Crystal & Symmetry & System & Theory & Remark & Result \\
\hline
Ta2Au2C & R-3m & - & DFT-PBEsol & - & B_0 211 GPa \\
C7H8N4S & P21 & -2% biaxial strain in the (001) plane & RS-DDH & - & calculated minimum direct band gap 5.108 eV \\
Föppl-structure LiO & - & (10-10) biaxial strain, ε = -3% & G0W0+BSE & - & binding energy E_b of the lowest-energy direct exciton 2.552 eV; refractive index at 589 nm including excitonic effects 1.617 \\
trigonal Ga2Al4P5As & P3m1 & - & r2SCAN+D3(BJ) & - & direction-averaged hole mass m_h (harmonic mean) 0.372 mₑ \\
Lu2C & P-3m1 & - & DFT (r2SCAN) & - & ΔH_f -0.48 eV per atom \\
trigonal TiSn3S2Se4Te2 & P3m1 & - & SOGGA & doubtful: it includes the strain energy of another functional's geometry & ΔH_f -0.26 eV per atom \\
WCo4Rh4 & Cm & +1% biaxial strain in the (100) plane & SevenNet-0 (machine-learned potential) & - & average volume per atom 13.0 Å³ per atom \\
PuAl3 & R-3m & +2.4% uniaxial strain along [11-20] & MACE-MPA-0 (machine-learned potential) & not the ground state & strain energy E_s 3.310 meV atom⁻¹; σ_uniaxial (tensile > 0) 2.194 GPa \\